DFT results

[LDA] SnBiSbTe₄, isolated sheet, in-plane uniaxial ε = +2%, ⊥ shortest lattice translation: E_vac − E_VBM = 5.30 eV
[r2SCAN] ordered GaTe₀.₅Se₀.₅, isolated sheet, in-plane strain: -0.5%, biaxial (remark: doubtful): E_vac − E_VBM = 5.73 eV